Ru2AlP in P4/mmm; r2SCAN; real permittivity ε′ at 633 nm 10; imaginary part of the dielectric constant at a wavelength of 633 nm 11
La<sub>2</sub>GeNbN<sub>5</sub> in Cmc2<sub>1</sub>, orthorhombic; r2SCAN; atomic volume 13.9 Å3/atom
Ba<sub>3</sub>Fe<sub>2</sub>RhO<sub>9</sub> in P-3m1, trigonal; r²SCAN+U shifted to the HSE06 gap; theoretical absorption onset energy minus bandgap 0.21 eV; absorption threshold for vertical transitions at α = 10 μm⁻¹ 1.43 eV; α<sub>direct</sub> at λ = 589 nm 28 per μm; ideal solar conversion efficiency of a 0.5 micron thick PV cell without phonon-assisted absorption 26.7 %
Au<sub>8</sub>In<sub>2</sub>Ge in Immm, orthorhombic; r2SCAN; unscreened Drude plasma frequency ħω_p 5.27 eV; minimum Drude plasma frequency over polarization directions 4.58 eV; Q<sub>LSP</sub> (−ε′/ε″) at 633 nm 0.93; solar-weighted absorptance of an optically thick sample 26 %; luminous transmittance of a 10 nm thick film 25 %; spectral extent of optical hyperbolicity 0.00 eV
CaPdAl in Pnma; r2SCAN; volume-specific absorption cross-section σ<sub>abs</sub>/V of a small sphere in H₂O (400–700 nm) 25 μm²/μm³; volume-specific absorption cross-section σ<sub>abs</sub>/V of a small sphere in H₂O (700–1350 nm) 5.2 μm²/μm³
NaAgPbCl<sub>4</sub> in Imma, orthorhombic; r²SCAN shifted to the HSE06 gap + spin-orbit coupling; static index of refraction (electronic only) 1.90; optical permittivity ε<sub>opt</sub> 3.61; n at 589 nm 1.96; optical birefringence (λ → ∞) 0.041; birefringence (λ = 589 nm) 0.042; Abbe value 20
Ti<sub>2</sub>PSe<sub>2</sub> in R-3m, rhombohedral; r²SCAN+rVV10 (remark: metallic, and in good metals electrons carry most of the heat); B/G 1.58; longitudinal elastic wave velocity (v<sub>l</sub>) 4.48 km s⁻¹; shear sound velocity 2.62 km s⁻¹; Debye sound velocity v<sub>D</sub> 2.91 km s⁻¹; Θ<sub>D</sub> 324 K; minimum lattice thermal conductivity 0.76 W/(m K)
Mg<sub>2</sub>Au<sub>6</sub>Al in P4<sub>2</sub>/mnm, tetragonal; r2SCAN; free-carrier plasma frequency 5.63 eV; RMS Fermi velocity 9.89 ×10⁵ m/s; λ × ρ<sub>0</sub> 16.1 ×10⁻¹⁶ Ω m²; smallest intraband plasma frequency 5.20 eV; maximum Drude plasma frequency 6.40 eV; resistivity scaling figure of merit ρλ for the best axis 12.9 ×10⁻¹⁶ Ω m²
LaCrTeO6 in P-31c; r²SCAN+U; C11 261 GPa; C12 125 GPa; C13 97.7 GPa; C33 185 GPa; C44 61.2 GPa; C15 24.5 GPa
NiF<sub>3</sub> in C2/m, monoclinic; r²SCAN+U+rVV10; C46 -1.7 GPa
Ti<sub>8</sub>Ni<sub>3</sub>Pd in P4/mmm, tetragonal; r2SCAN (remark: metallic, and in good metals electrons carry most of the heat); B/G 2.49; longitudinal elastic wave velocity (v<sub>l</sub>) 6.12 km s⁻¹; shear sound velocity 3.13 km s⁻¹; Debye sound velocity v<sub>D</sub> 3.51 km s⁻¹; Θ<sub>D</sub> 425 K; minimum lattice thermal conductivity 1.1 W/(m K)
MnTi<sub>2</sub>Se<sub>4</sub> in C2/m, monoclinic; r2SCAN; atomic volume 20.5 Å3/atom